At the SevenNet-0 (machine-learned potential) level, orthorhombic HfZrMo2N4 in Pmm2 ((001) biaxial strain, ε = -2%) shows a volume per atom of 11 Å3/atom. At the PBEsol level, monoclinic PdNiGe2 in P21/c shows a density of states within about 0.4 eV of the Fermi energy of 0.339 states/eV per atom. According to PBE, cubic CaIn in Pm-3m (-1% strain applied along the [111] axis) has a volume per atom of 29 Å3/atom. According to LDA, an atomically thin sheet of ZrNBr (under an in-plane biaxial strain of +1%) has a lowest zone-center optical phonon frequency (negative if imaginary) of 43.47 cm⁻¹. At the PBE+D3(BJ) level, trigonal Ga4Se3S in P3m1 shows a hole effective mass (harmonic mean over directions) of 0.265 m0. According to PBE, BaCaRu2O6 in P4/mmm has a mass density of 6.263 g cm⁻³, an avg. NN distance rNN of 2.136 Å, a lattice constant a of 3.992 Å, a unit-cell edge length c of 7.912 Å and a mean distance d_avg of the 12 nearest atoms from the Ca site of 2.752 Å. At the rev-vdW-DF2 level, gamma-GeTe in Pnma (biaxially strained by +2% in the (001) plane, cell otherwise fixed) shows a strain energy of 5.235 meV/atom and a direction-averaged in-plane stress σip (positive for tension) of 1.499 GPa. At the PBE level, trigonal WMoAl10 in P312 (-1.5% strain along [11-20], no Poisson relaxation) shows a density of states within about 0.4 eV of the Fermi energy of 0.184 states/eV per atom, a strain energy of 2.801 meV/atom and a longitudinal stress in uniaxial tension (+) or compression (−) of -3.854 GPa. According to PET-MAD-S 1.6 (machine-learned potential), trigonal K2Pb2PSb in P3m1 has a C44 of 18.15 GPa, a ν_VRH of 0.240, a longitudinal sound speed in the polycrystalline material of 2.946 km s⁻¹, a S-wave velocity of the polycrystalline material of 1.724 km s⁻¹ and a θD from the mean sound velocity of 174.8 K. At the SevenNet-l3i5 (machine-learned potential) level, InAlNSb in P3m1 shows a formation energy from the elements of 0.0 eV per atom. At the LDA (VWN) level, orthorhombic CoPtPdRu in Pmmm (using the CoPtPdNi cell parameters) shows a total magnetic moment per atom of 0.5 Bohr magnetons per atom. At the AM05 level, HfTi5C3N3 in Cm (remark: doubtful: it includes the strain energy of another functional's geometry) shows a formation energy from the elements of -1.4 eV per atom. At the PBEsol level, an atomically thin sheet of VSeTe shows an IP of 5.3 eV. According to PBE, monoclinic BaSnN2C2S2Cl2 in Pm has an electron band mass of 0.88 m0. According to PBE, tetragonal CoGa3 in P42/mnm (+2% strain along [100], no Poisson relaxation) has a density of states within about 0.4 eV of the Fermi energy of 0.408 states/eV per atom, a strain energy of 3.721 meV/atom and a longitudinal stress in uniaxial tension (+) or compression (−) of 3.698 GPa. At the vdW-DF-cx level, orthorhombic ZrTi2VC4 in Pmmm (biaxially strained by -3.6% in the (001) plane, cell otherwise fixed) shows a density of states within about 0.2 eV of the Fermi energy of 0.286 states/eV per atom, a strain energy of 59.02 meV/atom and a direction-averaged in-plane stress σip (positive for tension) of -27.55 GPa. According to PBE, Zr2FeSe2S2 in Cm has a lattice constant a of 13.95 Å, a cell length b of 3.725 Å, a unit-cell edge length c of 6.471 Å, a mass density of 5.092 g cm⁻³, an avg. NN distance rNN of 2.413 Å and a lattice angle β of the conventional cell of 116.7 °. At the PET-MAD-S 1.6 (machine-learned potential) level, orthorhombic W3MoO12 in Pmm2 ((001) biaxial strain, ε = +0.75%) shows a volume per atom of 14 Å3/atom. At the SevenNet-0 (machine-learned potential) level, tetragonal Mg6CdSn in P4/mmm shows a Hill shear modulus of 6.79 GPa, an E_Hill of 19.24 GPa, a C11 of 52.48 GPa, a C12 of 31.54 GPa, a C13 of 32.32 GPa and a C33 of 53.04 GPa. According to PBEsol, tetragonal VCoSi2 in P4/mmm has a formation energy from the elements of -0.4 eV per atom. According to PBE, tetragonal LaScAl2O6 in P4/mmm (under 20 GPa) has a volume per atom of 10 Å3/atom. According to PET-OMat-S (machine-learned potential), rhombohedral Pb2TeS in R-3m ((0001) biaxial strain, ε = +1.5%) has a volume per atom of 31 Å3/atom. According to PBEsol, hexagonal Pb2Ag2CTe in P-6m2 has a formation energy from the elements of 0.8 eV per atom. At the r2SCAN level, orthorhombic Al3N2P in Imm2 (remark: doubtful: it includes the strain energy of another functional's geometry) shows a formation energy from the elements of -1.2 eV per atom. According to r2SCAN, monoclinic NiAgCu2 in P21/m ((010) biaxial strain, ε = -3%) (remark: doubtful) has a density of states within about 0.2 eV of the Fermi energy of 0.413 states/eV per atom. At the PBE0 level, orthorhombic YAl2GaN4 in Cmmm ((010) biaxial strain, ε = +4.5%) shows a calculated E_gap of 3.2 eV. According to rev-vdW-DF2, trigonal Ge2Ga2Te5 in P-3m1 has a volume per atom of 27 Å3/atom. At the r2SCAN+rVV10 level, trigonal HfMoSeTe3 in P3m1 shows a calculated E_gap of 0.0 eV. According to MACE-MPA-0 (machine-learned potential), orthorhombic CeNi4Ge in Cmmm has a formation energy from the elements of -0.5 eV per atom. According to LDA, tetragonal TiAl in P4/nmm (-1% strain applied along the [100] axis) has a density of states within about 0.2 eV of the Fermi energy of 0.951 states/eV per atom and a ⟨vF⟩ of 2.501 10⁵ m/s. At the r2SCAN level, Ag6InSn in Pmm2 (+0.5% biaxial strain in the (100) plane) shows a lattice constant a of 3.004 Å, a cell length b of 9.540 Å, a unit-cell edge length c of 5.381 Å, a mass density of 9.482 g cm⁻³, an avg. NN distance rNN of 2.908 Å and a minimum distance from Ag to its nearest neighbors of 2.865 Å. According to r2SCAN, Pd in Fm-3m has a density of states within about 0.2 eV of the Fermi energy of 2.077 states/eV per atom, a ⟨vF⟩ of 2.879 10⁵ m/s, a Hill shear modulus of 41.18 GPa, an E_Hill of 115.1 GPa, a C11 of 214.8 GPa and a C12 of 171.4 GPa. When Pd (Fm-3m) is measured, the shear modulus is 43 GPa (polycrystal), the Young's modulus is 112 GPa (fcc, 298 K), the C11 is 227.1 GPa (single crystal, 300 K) and the C12 is 176.04 GPa (single crystal, 300 K).